Simulation summary

Task: estimate the r2SCAN+rVV10 result for BaNiO3(10-10) with an Al(111) overlayer.
Answer: smallest cross-interface atomic separation 1.76 Å and dipole potential step across the interface 1.34 eV

Task: estimate the r2SCAN+rVV10 result for SiC2N4(110) with a Co2FeAl(110) overlayer.
Answer: smallest cross-interface atomic separation 1.94 Å and dipole potential step across the interface 0.756 eV

Task: estimate the r2SCAN+rVV10 result for Sb2S3(101) with an YH2(110) overlayer.
Answer: smallest cross-interface atomic separation 2.68 Å and dipole potential step across the interface -2.92 eV

Task: estimate the r2SCAN+rVV10 result for trigonal SiO2(10-10) with a RuO2(100) overlayer.
Answer: smallest cross-interface atomic separation 1.60 Å

Q: What does r2SCAN+rVV10 give for WSe2(0001) with an In(101) overlayer?
A: The smallest cross-interface atomic separation is 3.45 Å and the dipole potential step across the interface is 0.00126 eV.

Task: estimate the r2SCAN+rVV10 result for hexagonal Si3N4(10-10) with a hexagonal C(0001) overlayer.
Answer: smallest cross-interface atomic separation 2.99 Å and dipole potential step across the interface -0.555 eV

Task: estimate the r2SCAN+rVV10 result for Cmcm YGe(001) on Fd-3m C(110), fit 3.
Answer: smallest cross-interface atomic separation 2.09 Å

Task: estimate the r2SCAN+rVV10 result for R32 Ni3S2(01-12) on P63mc InN(11-20).
Answer: smallest cross-interface atomic separation 1.83 Å and dipole potential step across the interface 0.350 eV

Task: estimate the r2SCAN+rVV10 result for ZrCl2(0001) with a TiTe2(0001) overlayer.
Answer: smallest cross-interface atomic separation 3.58 Å and dipole potential step across the interface 0.971 eV

Q: What does r2SCAN+rVV10 give for Cu2ZnGeSe4(103) with an Os(10-11) overlayer?
A: The smallest cross-interface atomic separation is 2.44 Å and the dipole potential step across the interface is 0.698 eV.

Q: What does r2SCAN+rVV10 give for trigonal SiO2(01-11) with a Pt(111) overlayer?
A: The smallest cross-interface atomic separation is 2.16 Å and the dipole potential step across the interface is 0.105 eV.

Q: What does r2SCAN+rVV10 give for K2Te(111) with a VH2(111) overlayer?
A: The smallest cross-interface atomic separation is 2.68 Å and the dipole potential step across the interface is 2.43 eV.

Q: What does r2SCAN+rVV10 give for I-4 BPO4(100) on F-43m SiC(100)?
A: The smallest cross-interface atomic separation is 1.34 Å.

Task: estimate the r2SCAN+rVV10 result for Ge(110) with a ThP(100) overlayer, coincidence cell 2.
Answer: smallest cross-interface atomic separation 2.90 Å and dipole potential step across the interface -2.16 eV

Task: estimate the r2SCAN+rVV10 result for LiZnN(110) with an In(110) overlayer.
Answer: smallest cross-interface atomic separation 2.32 Å and dipole potential step across the interface 1.02 eV

Task: estimate the r2SCAN+rVV10 result for t-HfO2(001) with a Pt(100) overlayer, coincidence cell 2.
Answer: smallest cross-interface atomic separation 2.02 Å and dipole potential step across the interface 0.430 eV

Q: What does r2SCAN+rVV10 give for Cs2PtC2(11-20) with a LiPb(01-12) overlayer?
A: The smallest cross-interface atomic separation is 2.16 Å and the dipole potential step across the interface is 1.86 eV.

Task: estimate the r2SCAN+rVV10 result for Mg2PN3(100) with an Au(111) overlayer.
Answer: smallest cross-interface atomic separation 2.25 Å and dipole potential step across the interface 2.01 eV

Task: estimate the r2SCAN+rVV10 result for R-3c LaAlO3(01-12) on Cmce Bi2TeO6(010).
Answer: smallest cross-interface atomic separation 2.13 Å

Q: What does r2SCAN+rVV10 give for P63/mmc Ru(0001) on P63mc BeO(11-20), fit 4?
A: The smallest cross-interface atomic separation is 2.23 Å and the dipole potential step across the interface is 0.973 eV.

Q: What does r2SCAN+rVV10 give for I-4 Zr3Te(110) on R-3m B6O(01-12)?
A: The smallest cross-interface atomic separation is 2.14 Å and the dipole potential step across the interface is -0.676 eV.

Q: What does r2SCAN+rVV10 give for cubic C(110) with an Al(111) overlayer, coincidence cell 3?
A: The smallest cross-interface atomic separation is 1.95 Å.

Q: What does r2SCAN+rVV10 give for Pm-3m CoAl(110) on Pm-3m ScF3(110)?
A: The smallest cross-interface atomic separation is 1.95 Å and the dipole potential step across the interface is -1.66 eV.

Task: estimate the r2SCAN+rVV10 result for P63/mmc Hf(0001) on F-43m BAs(111)A, fit 3.
Answer: smallest cross-interface atomic separation 2.30 Å and dipole potential step across the interface -0.150 eV

Q: What does r2SCAN+rVV10 give for LaFeO3(100) with a Pt(110) overlayer?
A: The smallest cross-interface atomic separation is 1.97 Å and the dipole potential step across the interface is 0.439 eV.

Q: What does r2SCAN+rVV10 give for BaZrO3(100) with a Ba2Nb5O9(001) overlayer?
A: The smallest cross-interface atomic separation is 2.08 Å and the dipole potential step across the interface is 1.66 eV.

Q: What does r2SCAN+rVV10 give for Si(100) with an AlInAs2(001) [zincblende (100)] overlayer?
A: The smallest cross-interface atomic separation is 2.45 Å and the dipole potential step across the interface is -0.672 eV.

Task: estimate the r2SCAN+rVV10 result for Pm-3m Fe4N(100) on R-3c LaAlO3(01-12).
Answer: smallest cross-interface atomic separation 1.96 Å

Q: What does r2SCAN+rVV10 give for cubic ZnS(100) with a TiIr3(100) overlayer, coincidence cell 2?
A: The smallest cross-interface atomic separation is 2.36 Å and the dipole potential step across the interface is -1.38 eV.

Q: What does r2SCAN+rVV10 give for Fd-3m TiW(100) [bcc (100)] on Pm-3m BaSnO3(100)?
A: The smallest cross-interface atomic separation is 1.84 Å and the dipole potential step across the interface is 0.474 eV.

Q: What does r2SCAN+rVV10 give for BeS(110) with a TiSb2(110) overlayer?
A: The smallest cross-interface atomic separation is 2.44 Å and the dipole potential step across the interface is -0.128 eV.

Q: What does r2SCAN+rVV10 give for Ir2P(100) with a ScSe(100) overlayer, coincidence cell 2?
A: The smallest cross-interface atomic separation is 2.40 Å and the work function of the film minus that of the substrate is -2.12 eV.